{"compound": "GaOsO4", "space_group": "P21/c", "method": "r²SCAN", "V/N [Å3/atom]": 10.5}